reaction Mo(PhMe)2(g) + 7 HCHO(g) → Mo(s) + 7 C2H2(g) + 7 CO(g) + 8 H2(g); ωB97M-V with measured sublimation enthalpies (remark: this method missed its lab check); reaction enthalpy at 298 K: 14.35 eV
the reaction Ru(Me-amd)2(CO)2(g) + 1/8 chd(g) → Ru(s) + 2 CH3NC(CH3)NCH2(g) + 2 CO(g) + 3/4 CH4(g), Me-amd: N,N'-dimethylacetamidinate, chd: 1,3-cyclohexadiene; ωB97M-V with measured sublimation enthalpies (remark: this method missed its lab check); reaction enthalpy at 298 K: 2.35 eV